Crystal & Symmetry & System & Theory & Remark & Surface energy γ [J m-2] \\
\hline
Nd2ScInO6 & P31m & (11-20) surface & r²SCAN+rVV10 & - & 1.12 \\
cubic V$_6$IrSi & Pm$\bar{3}$ & (201)-oriented surface & r2SCAN & - & 2.97 \\
orthorhombic LiSrSb & Pnma & (100)-oriented surface & r²SCAN+rVV10 & - & 0.83 \\
tetragonal scheelite BVO & - & (112)-oriented surface & r²SCAN+rVV10 & - & 0.71 \\
tetragonal LiGa$_3$As$_2$Se$_2$ & P$\bar{4}$m2 & (001)-oriented surface & r²SCAN+rVV10 & may be polar & 1.05 \\
Li2Ti3Pd2AuIn3 & I-4m2 & (001) surface & r2SCAN & - & 1.70 \\
monoclinic BaPb$_2$Si$_3$O$_9$ & C2/c & (110)-oriented surface & r2SCAN & perhaps lowered by a distortion & 0.50 \\
Cs3GaSb2 & Immm & (110) surface & r2SCAN & - & 0.11 \\
ScMg8N2 & P-3m1 & (0001) surface & r2SCAN & - & 0.73 \\
tetragonal Cu$_2$MgO$_4$ & I4$_1$/amd & (001)-oriented surface & r²SCAN+U & - & 0.80 \\
monoclinic AlCr$_2$Nb$_3$O$_{12}$ & P2/c & (31$\bar{1}$)-oriented surface & r2SCAN & - & 1.12 \\
epsilon-dititanium nitride & P4$_2$/mnm & (111)-oriented surface & r2SCAN & - & 2.49 \\